Computed values

crystal; case; theory; remark; result
Ti–O bond cleavage in Ti(OH)2F-OTi(OH)3 (a cluster model of TiO2) by HCl in aqueous solution; 3 more waters included explicitly, 1 mol dm⁻³ etchant with its components already associated, metal first takes up the new ligand; ωB97M-V/SMD//B3LYP-D4; "this method missed its lab check; the change with temperature is unreliable; a lower path may exist; the metal has fewer neighbors than in many solids, so may react far more easily than its film; the metal may hold too few waters; ωB97M-V's barriers on metals are below measured ones; forms with a further bridge, which can be much lower, were left out"; "Gibbs energy barrier at 80 °C (largest rise from the reactants or any minimum reached first) 41.7 kJ/mol; log10 of the Eyring rate per bond in s⁻¹ (80 °C, 1 mol/L of preassociated etchant) 6.7"
the aqueous cleavage of the Ge-O bond of GeH2(GeH3)-OH (a cluster model of germanium) by HF with H3O⁺; 3 further explicit waters, etchant at 1 mol/L, its parts already together, associative path; ωB97M-V/SMD//B3LYP-D4; "this method missed its lab check; the change with temperature is unreliable; rough, as its top isn't a saddle"; "Gibbs energy barrier at 80 °C (largest rise from the reactants or any minimum reached first) 19.7 kJ/mol; log10 of the Eyring rate per bond in s⁻¹ (80 °C, 1 mol/L of preassociated etchant) 10.0"
Zn–Te bond cleavage in Zn(OH)(H2O)2-TeH (a cluster model of ZnTe) by HBr in aqueous solution; 3 more waters included explicitly, 1 mol dm⁻³ etchant with its components already associated, metal first takes up the new ligand; ωB97M-V/SMD//B3LYP-D4; "this method missed its lab check; the change with temperature is unreliable; the metal has fewer neighbors than in many solids, so may react far more easily than its film; the metal may hold too few waters; ωB97M-V's barriers on metals are below measured ones"; "Gibbs energy barrier at 80 °C (largest rise from the reactants or any minimum reached first) 43.8 kJ/mol; log10 of the Eyring rate per bond in s⁻¹ (80 °C, 1 mol/L of preassociated etchant) 6.4"
aqueous cleavage of the Si-Sb bond of Si(OH)3-SbH2 (a cluster model of antimony-doped silicon) by HF; plus 3 explicit H2O, etchant conc. 1 M, proceeding associatively; ωB97M-V/SMD//B3LYP-D4; "this method missed its lab check; the change with temperature is unreliable"; "Gibbs energy barrier at 80 °C (largest rise from the reactants or any minimum reached first) 65.3 kJ/mol; log10 of the Eyring rate per bond in s⁻¹ (80 °C, 1 mol/L of etchant) 3.2"
aqueous oxidation of the Ge-Ge bond of GeH3-GeH3 (a cluster model of germanium) by ClO⁻; one-step oxidation, [etchant] = 1 M, 3 extra explicit H2O; ωB97M-V/SMD//B3LYP-D4; "this method missed its lab check; the change with temperature is unreliable; only the oxidant's O transfer was searched, and its Cl transfer may be much faster; ωB97M-V's barriers for Ge and SiGe are far above those from measured etch rates"; "Gibbs energy barrier at 80 °C (largest rise from the reactants or any minimum reached first) 139.6 kJ/mol; log10 of the Eyring rate per bond in s⁻¹ (80 °C, 1 mol/L of etchant) -7.8"
the aqueous cleavage of the Si-O bond of Si(OH)2-O in the ring Si(OH)2O(SiH2O) (a cluster model of strained SiO2) by H3PO4 with H3O⁺; 3 further explicit waters, etchant at 1 mol/L, its parts already together, associative path; ωB97M-V/SMD//B3LYP-D4; "this method missed its lab check; the change with temperature is unreliable"; "Gibbs energy barrier at 80 °C (largest rise from the reactants or any minimum reached first) 44.9 kJ/mol; log10 of the Eyring rate per bond in s⁻¹ (80 °C, 1 mol/L of preassociated etchant) 6.2; Gibbs energy barrier at 160 °C (largest rise from the reactants or any minimum reached first) 62.1 kJ/mol; log10 of the Eyring rate per bond in s⁻¹ (160 °C, 1 mol/L of preassociated etchant) 5.5"
the aqueous cleavage of the Si-N bond of Si(CH3)(OH)2-NHSiH3 (a cluster model of SiCN) by two HF; 3 further explicit waters, etchant at 1 mol/L, its parts already together, associative path; ωB97M-V/SMD//B3LYP-D4; "this method missed its lab check; the change with temperature is unreliable; ωB97M-V's Si-N barriers are far below those from measured etch rates"; "Gibbs energy barrier at 80 °C (largest rise from the reactants or any minimum reached first) 49.6 kJ/mol; log10 of the Eyring rate per bond in s⁻¹ (80 °C, 1 mol/L of preassociated etchant) 5.5"
scission by HF(aq) with HCl(aq) of the Si–N bond in the Si(NHSiH3)(NH2)2-NHSiH3 cluster model of SiN_x; associative reaction path, 1 M etchant as a preformed complex, 3 added explicit waters; ωB97M-V/SMD//B3LYP-D4; "this method missed its lab check; the change with temperature is unreliable; probably overstates the barrier, as another protonated group would leave first; ωB97M-V's Si-N barriers are far below those from measured etch rates"; "Gibbs energy barrier at 80 °C (largest rise from the reactants or any minimum reached first) 59.3 kJ/mol; log10 of the Eyring rate per bond in s⁻¹ (80 °C, 1 mol/L of preassociated etchant) 4.1"